Simulation summary

| formula | symmetry | system | method | DOS near EF (about ±0.4 eV) [states/eV per atom] |
|---|---|---|---|---|
| CV₂ | P3̄m1, no. 164 | Bi(V), 16.7% Bi-doped | DFT (PBEsol) | 0.555 |